PBE+D3(BJ) gives ordered NbBr<sub>2.5</sub>Cl<sub>1.5</sub> (Cm, monoclinic) an E<sub>form</sub> of -1.22 eV/atom. r²SCAN predicts that a niobium atom occupying a tungsten lattice site (Nb<sub>W</sub>) in WSiC<sub>2</sub> (P6<sub>3</sub>mc, hexagonal) (1 in 8) has a density of states N(E) averaged over approximately E<sub>F</sub> ± 0.4 eV of 0.351 states/eV per atom.